Calculated properties

In-Ga-Zn oxide (amorphous, 2:1:1 metal atomic ratio), O atom (bonded to 1 In, 1 Ga and 2 Zn; 3.00 Å from the defect) at an O vacancy (charge 0; the missing O was bonded to 1 In, 1 Ga and 1 Zn; nearest metals Zn at 1.5 Å, Ga at 1.7 Å, In at 2.1 Å, Ga at 2.9 Å and Zn at 3.5 Å) by r²SCAN (remark: not checked against measurements; a learned potential made the glass; with the core hole its sign may differ) → initial-state O 1s binding-energy shift (relative to its element's mean in the defect-free film) 0.31 eV, initial-state O 1s binding-energy shift (relative to the same atom without the defect) 0.01 eV
amorphous InGaZnO4, O atom (bonded to 1 In and 2 Ga; 2.71 Å from the defect) at an O vacancy holding one H (charge +1; as H on metal; the missing O was bonded to 1 In, 2 Ga and 1 Zn; nearest metals Ga at 1.9 Å, Zn at 2.1 Å, In at 2.3 Å, Ga at 2.5 Å and Ga at 2.9 Å) by r²SCAN (remark: not checked against measurements; a learned potential made the glass; without the cell's charged background, about 0.2 eV higher per unit of positive charge; with the core hole its sign may differ) → initial-state O 1s binding-energy shift (relative to its element's mean in the defect-free film) 0.18 eV, initial-state O 1s binding-energy shift (relative to the same atom without the defect) -0.06 eV
amorphous In-Zn oxide (In:Zn = 1:2), O atom (bonded to 2 In and 2 Zn; 3.70 Å from the defect) at an O vacancy (charge +2; the missing O was bonded to 1 In and 3 Zn; nearest metals In at 2.3 Å, Zn at 2.4 Å, Zn at 2.5 Å, Zn at 2.7 Å and Zn at 3.3 Å) by r²SCAN (remark: not checked against measurements; a learned potential made the glass; without the cell's charged background, about 0.2 eV higher per unit of positive charge; with the core hole its sign may differ) → initial-state O 1s binding-energy shift (relative to its element's mean in the defect-free film) 0.19 eV, initial-state O 1s binding-energy shift (relative to the same atom without the defect) 0.15 eV
In-Ga-Zn oxide (amorphous, 2:2:1 metal atomic ratio), O atom (bonded to 2 In, 1 Ga and 1 Zn; 3.48 Å from the defect) at interstitial H (charge -1; as H on metal; nearest metals Ga at 1.6 Å, In at 1.9 Å, Ga at 2.7 Å, Zn at 3.1 Å and Ga at 3.2 Å) by r²SCAN (remark: not checked against measurements; a learned potential made the glass; usually not the lowest form at this charge; without the cell's charged background, about 0.2 eV higher per unit of positive charge; with the core hole its sign may differ) → initial-state O 1s binding-energy shift (relative to its element's mean in the defect-free film) 0.14 eV, initial-state O 1s binding-energy shift (relative to the same atom without the defect) -0.07 eV
amorphous In-Ga-Zn oxide (In:Ga:Zn = 4:2:3), O atom (of a hydroxyl; neighbours In at 2.08 Å (which has 6 O), In at 2.18 Å (5 O), Zn at 2.27 Å (5 O); H at 1.010 Å; 1.01 Å from the defect) at interstitial H (charge +1; as a hydroxyl; nearest metals Zn at 2.5 Å, Zn at 2.5 Å, In at 2.5 Å, Ga at 2.8 Å and Ga at 2.8 Å) by r²SCAN (remark: not checked against measurements; a learned potential made the glass; without the cell's charged background, about 0.2 eV higher per unit of positive charge; with the core hole its sign may differ) → initial-state O 1s binding-energy shift (relative to its element's mean in the defect-free film) 0.41 eV, initial-state O 1s binding-energy shift (relative to the same atom without the defect) 0.47 eV
In-Ga-Zn oxide (amorphous, 2:1:3 metal atomic ratio), O atom (bonded to 2 In, 1 Ga and 1 Zn; 3.28 Å from the defect) at an O vacancy (charge 0; the missing O was bonded to 1 In, 1 Ga and 2 Zn; nearest metals Zn at 1.7 Å, In at 1.7 Å, Ga at 2.0 Å, Zn at 2.4 Å and Zn at 3.5 Å) by r²SCAN (remark: not checked against measurements; a learned potential made the glass; it may ionize in a larger cell; includes a lasting rearrangement of the glass; with the core hole its sign may differ) → initial-state O 1s binding-energy shift (relative to its element's mean in the defect-free film) -0.08 eV, initial-state O 1s binding-energy shift (relative to the same atom without the defect) -0.23 eV
amorphous In-Ga-Zn oxide (In:Ga:Zn = 1:1:2), O atom (bonded to 1 In and 2 Zn; 3.49 Å from the defect) at interstitial H (charge +1; as a hydroxyl; nearest metals In at 2.5 Å, Zn at 2.5 Å, In at 2.7 Å, In at 2.7 Å and Zn at 2.7 Å) by r²SCAN (remark: not checked against measurements; a learned potential made the glass; without the cell's charged background, about 0.2 eV higher per unit of positive charge; with the core hole its sign may differ) → initial-state O 1s binding-energy shift (relative to its element's mean in the defect-free film) -0.01 eV, initial-state O 1s binding-energy shift (relative to the same atom without the defect) 0.15 eV
In-Ga-Zn oxide (amorphous, 3:1:2 metal atomic ratio), O atom (bonded to 2 In, 1 Ga and 1 Zn; to 1 In, 1 Ga and 2 Zn without the defect; 2.93 Å from the defect) at an O vacancy (charge 0; the missing O was bonded to 2 In and 1 Ga; nearest metals In at 1.5 Å, In at 1.6 Å, Ga at 2.9 Å, Ga at 3.1 Å and In at 3.4 Å) by r²SCAN (remark: not checked against measurements; a learned potential made the glass; it may ionize in a larger cell; includes a lasting rearrangement of the glass; with the core hole its sign may differ) → initial-state O 1s binding-energy shift (relative to its element's mean in the defect-free film) 0.08 eV, initial-state O 1s binding-energy shift (relative to the same atom without the defect) -0.23 eV
amorphous indium zinc oxide with an atomic In:Zn ratio of 1:3, O atom (bonded to 1 In and 3 Zn; 3.91 Å from the defect) at an O vacancy (charge +2; the missing O was bonded to 1 In and 3 Zn; nearest metals Zn at 2.0 Å, Zn at 2.3 Å, In at 2.6 Å, Zn at 2.7 Å and Zn at 3.3 Å) by r²SCAN (remark: not checked against measurements; a learned potential made the glass; without the cell's charged background, about 0.2 eV higher per unit of positive charge; with the core hole its sign may differ) → initial-state O 1s binding-energy shift (relative to its element's mean in the defect-free film) 0.43 eV, initial-state O 1s binding-energy shift (relative to the same atom without the defect) 0.40 eV
In-Ga-Zn oxide (amorphous, 2:1:2 metal atomic ratio), O atom (bonded to 4 Zn; to 3 Zn without the defect; 3.45 Å from the defect) at an O vacancy (charge 0; the missing O was bonded to 2 In and 2 Zn; nearest metals In at 2.0 Å, In at 2.2 Å, Zn at 2.6 Å, Zn at 3.1 Å and In at 3.7 Å) by r²SCAN (remark: not checked against measurements; a learned potential made the glass; it may ionize in a larger cell; with the core hole its sign may differ) → initial-state O 1s binding-energy shift (relative to its element's mean in the defect-free film) -0.15 eV, initial-state O 1s binding-energy shift (relative to the same atom without the defect) -0.25 eV
amorphous indium zinc oxide with an atomic In:Zn ratio of 2:1, O atom (bonded to 3 In; 2.35 Å from the defect) at interstitial H (charge -1; as a hydroxyl; nearest metals Zn at 2.3 Å, Zn at 2.5 Å, In at 2.7 Å, In at 2.9 Å and In at 2.9 Å) by r²SCAN (remark: not checked against measurements; a learned potential made the glass; it may ionize in a larger cell; metals trap two of the electrons, and in HSE06 such forms are almost never as stable as charge +1; includes a lasting rearrangement of the glass; without the cell's charged background, about 0.2 eV higher per unit of positive charge; with the core hole its sign may differ) → initial-state O 1s binding-energy shift (relative to its element's mean in the defect-free film) -0.03 eV, initial-state O 1s binding-energy shift (relative to the same atom without the defect) 0.17 eV
amorphous indium zinc oxide with an atomic In:Zn ratio of 1:1, O atom (bonded to 2 In and 2 Zn; 3.33 Å from the defect) at interstitial H (charge -1; as a hydroxyl; nearest metals Zn at 2.0 Å, In at 2.4 Å, In at 2.7 Å, In at 2.7 Å and In at 3.0 Å) by r²SCAN (remark: not checked against measurements; a learned potential made the glass; metals trap two of the electrons, and in HSE06 such forms are almost never as stable as charge +1; without the cell's charged background, about 0.2 eV higher per unit of positive charge; with the core hole its sign may differ) → initial-state O 1s binding-energy shift (relative to its element's mean in the defect-free film) -0.02 eV, initial-state O 1s binding-energy shift (relative to the same atom without the defect) -0.26 eV
In-Ga-Zn oxide (amorphous, 1:3:6 metal atomic ratio), O atom (neighbours Ga at 1.82 Å (which has 4 O), Ga at 1.84 Å (4 O), Zn at 2.12 Å (4 O); 2.24 Å from the defect) at an O vacancy (charge +2; the missing O was bonded to 1 Ga and 3 Zn; nearest metals Zn at 1.9 Å, Zn at 2.4 Å, Ga at 2.8 Å, Zn at 3.0 Å and Zn at 3.1 Å) by r²SCAN (remark: not checked against measurements; a learned potential made the glass; without the cell's charged background, about 0.2 eV higher per unit of positive charge; with the core hole its sign may differ) → initial-state O 1s binding-energy shift (relative to its element's mean in the defect-free film) 0.42 eV, initial-state O 1s binding-energy shift (relative to the same atom without the defect) 0.60 eV
In-Ga-Zn oxide (amorphous, 3:1:1 metal atomic ratio), O atom (bonded to 2 In and 2 Ga; 2.44 Å from the defect) at an O vacancy holding two H (charge 0; as two H on metals; the missing O was bonded to 1 In and 3 Zn; nearest metals Zn at 1.9 Å, Zn at 2.1 Å, In at 2.1 Å, Zn at 2.8 Å and Zn at 3.3 Å) by r²SCAN (remark: not checked against measurements; a learned potential made the glass; with the core hole its sign may differ) → initial-state O 1s binding-energy shift (relative to its element's mean in the defect-free film) 0.36 eV, initial-state O 1s binding-energy shift (relative to the same atom without the defect) -0.27 eV
In-Ga-Zn oxide (amorphous, 5:1:3 metal atomic ratio), O atom (bonded to 2 In and 2 Zn; 2.73 Å from the defect) at an O vacancy holding one H (charge +1; as H on metal; the missing O was bonded to 2 In and 2 Zn; nearest metals Zn at 1.7 Å, In at 2.5 Å, In at 2.7 Å, Zn at 2.8 Å and Ga at 3.1 Å) by r²SCAN (remark: not checked against measurements; a learned potential made the glass; includes a lasting rearrangement of the glass; without the cell's charged background, about 0.2 eV higher per unit of positive charge; with the core hole its sign may differ) → initial-state O 1s binding-energy shift (relative to its element's mean in the defect-free film) 0.30 eV, initial-state O 1s binding-energy shift (relative to the same atom without the defect) -0.06 eV
amorphous Ga-Zn oxide (Ga:Zn = 1:2), O atom (bonded to 1 Ga and 2 Zn; 2.95 Å from the defect) at interstitial H (charge +1; as a hydroxyl; nearest metals Zn at 2.3 Å, Ga at 2.4 Å, Ga at 2.8 Å, Zn at 3.0 Å and Zn at 3.1 Å) by r²SCAN (remark: not checked against measurements; a learned potential made the glass; includes a lasting rearrangement of the glass; without the cell's charged background, about 0.2 eV higher per unit of positive charge; with the core hole its sign may differ) → initial-state O 1s binding-energy shift (relative to its element's mean in the defect-free film) -0.43 eV, initial-state O 1s binding-energy shift (relative to the same atom without the defect) 0.17 eV
amorphous indium gallium oxide with an atomic In:Ga ratio of 1:5, O atom (bonded to 4 Ga; 3.89 Å from the defect) at an O vacancy (charge +2; the missing O was bonded to 2 In and 2 Ga; nearest metals Ga at 2.0 Å, In at 2.4 Å, In at 3.0 Å, Ga at 3.1 Å and In at 3.3 Å) by r²SCAN (remark: not checked against measurements; a learned potential made the glass; includes a lasting rearrangement of the glass; without the cell's charged background, about 0.2 eV higher per unit of positive charge; with the core hole its sign may differ) → initial-state O 1s binding-energy shift (relative to its element's mean in the defect-free film) 0.32 eV, initial-state O 1s binding-energy shift (relative to the same atom without the defect) 0.31 eV
amorphous indium gallium oxide with an atomic In:Ga ratio of 1:1, O atom (bonded to 2 In and 1 Ga; 3.38 Å from the defect) at interstitial H (charge -1; as a hydroxyl; nearest metals In at 2.7 Å, In at 2.7 Å, Ga at 2.9 Å, In at 3.0 Å and In at 3.0 Å) by r²SCAN (remark: not checked against measurements; a learned potential made the glass; metals trap two of the electrons, and in HSE06 such forms are almost never as stable as charge +1; without the cell's charged background, about 0.2 eV higher per unit of positive charge; with the core hole its sign may differ) → initial-state O 1s binding-energy shift (relative to its element's mean in the defect-free film) -0.07 eV, initial-state O 1s binding-energy shift (relative to the same atom without the defect) 0.04 eV
amorphous indium gallium oxide with an atomic In:Ga ratio of 3:1, O atom (bonded to 2 In and 1 Ga; 2.70 Å from the defect) at an O vacancy (charge +2; the missing O was bonded to 2 In and 1 Ga; nearest metals In at 2.4 Å, In at 2.5 Å, Ga at 3.0 Å, In at 3.2 Å and Ga at 3.4 Å) by r²SCAN (remark: not checked against measurements; a learned potential made the glass; without the cell's charged background, about 0.2 eV higher per unit of positive charge; with the core hole its sign may differ) → initial-state O 1s binding-energy shift (relative to its element's mean in the defect-free film) -0.17 eV, initial-state O 1s binding-energy shift (relative to the same atom without the defect) 0.05 eV
amorphous-phase In<sub>2</sub>O<sub>3</sub>, O atom (bonded to 4 In; to 3 In without the defect; 2.77 Å from the defect) at an O vacancy (charge +2; the missing O was bonded to 4 In; nearest metals In at 2.2 Å, In at 2.3 Å, In at 2.3 Å, In at 2.7 Å and In at 3.6 Å) by r²SCAN (remark: not checked against measurements; a learned potential made the glass; includes a lasting rearrangement of the glass; without the cell's charged background, about 0.2 eV higher per unit of positive charge; with the core hole its sign may differ) → initial-state O 1s binding-energy shift (relative to its element's mean in the defect-free film) 0.48 eV, initial-state O 1s binding-energy shift (relative to the same atom without the defect) 0.51 eV
In-Ga-Zn oxide (amorphous, 1:1:4 metal atomic ratio), O atom (bonded to 1 In and 3 Zn; 2.95 Å from the defect) at an O vacancy (charge +2; the missing O was bonded to 2 In and 2 Zn; nearest metals Zn at 2.4 Å, In at 2.4 Å, In at 2.4 Å, Zn at 2.9 Å and Zn at 3.4 Å) by r²SCAN (remark: not checked against measurements; a learned potential made the glass; without the cell's charged background, about 0.2 eV higher per unit of positive charge; with the core hole its sign may differ) → initial-state O 1s binding-energy shift (relative to its element's mean in the defect-free film) 0.12 eV, initial-state O 1s binding-energy shift (relative to the same atom without the defect) 0.31 eV
In-Ga-Zn oxide (amorphous, 5:1:6 metal atomic ratio), O atom (bonded to 2 In and 2 Zn; to 1 In and 2 Zn without the defect; 3.14 Å from the defect) at an O vacancy (charge +2; the missing O was bonded to 2 In and 1 Ga; nearest metals In at 2.2 Å, Ga at 2.5 Å, Zn at 3.2 Å, Zn at 3.3 Å and In at 3.3 Å) by r²SCAN (remark: not checked against measurements; a learned potential made the glass; includes a lasting rearrangement of the glass; without the cell's charged background, about 0.2 eV higher per unit of positive charge; with the core hole its sign may differ) → initial-state O 1s binding-energy shift (relative to its element's mean in the defect-free film) 0.50 eV, initial-state O 1s binding-energy shift (relative to the same atom without the defect) 0.22 eV
amorphous In-Ga-Zn oxide (In:Ga:Zn = 1:2:1), O atom (bonded to 1 In, 2 Ga and 1 Zn; to 1 In and 2 Ga without the defect; 3.80 Å from the defect) at an O vacancy holding two H (charge +2; as one H on metal and a hydroxyl; the missing O was bonded to 1 In, 2 Ga and 1 Zn; nearest metals Zn at 1.8 Å, In at 2.0 Å, Ga at 2.4 Å, Ga at 2.8 Å and Ga at 3.2 Å) by r²SCAN (remark: not checked against measurements; a learned potential made the glass; includes a lasting rearrangement of the glass; without the cell's charged background, about 0.2 eV higher per unit of positive charge; with the core hole its sign may differ) → initial-state O 1s binding-energy shift (relative to its element's mean in the defect-free film) 0.01 eV, initial-state O 1s binding-energy shift (relative to the same atom without the defect) -0.16 eV